Simulation summary

MEAM (force field) predicts that L12 MnNi3 in Pm-3m (+1.6% biaxial strain in the (001) plane) (remark: without LO-TO splitting) has a maximum zone-center phonon frequency (no LO-TO splitting) of 317 cm⁻¹.
WC gives RhCo2Sn in P4/mmm a D(E) averaged from about 0.2 eV below to about 0.2 eV above E_F of 1.672 states/eV per atom, an average Fermi velocity of 1.450 10⁵ m/s, a near-E_F spin polarization of -77.82 % and a maximum local spin moment of 1.459 Bohr magnetons.
GFN1-xTB (tight binding) predicts that rhombohedral ordered Ge0.4Sn0.6 in No. 160 has a V/N of 29.4 Å^3/atom.
PET-OMAD-S (machine-learned potential) predicts that cubic WN2 (tungsten dinitride) in No. 227 ((001) plane strained biaxially by +3.6%) has an E_strained − E_unstrained of 17.46 meV atom⁻¹ and an average in-plane stress (σ_xx + σ_yy)/2 (tensile > 0) of 3.079 GPa.
HSE predicts that cubic PbZn3S4 in No. 215 (remark: doubtful: it includes the strain energy of another functional's geometry) has an E_form of -0.67 eV/atom.
PET-MAD-S 1.6 (machine-learned potential) predicts that orthorhombic LaNi2PN in No. 63 (remark: without LO-TO splitting) has a maximum zone-center phonon frequency (no LO-TO splitting) of 465 cm⁻¹.
GGA-PBEsol gives MnP-type PtGe in Pnma (-0.75% biaxial strain in the (100) plane) a lowest zone-center optical phonon frequency (negative if imaginary) of 49.78 cm⁻¹.
r2SCAN+D3(BJ) predicts that monoclinic Sb2SSeTe in No. 11 (+3% (010) biaxial strain, out-of-plane dimension fixed) has a lowest zone-center optical phonon frequency (negative if imaginary) of 23.50 cm⁻¹.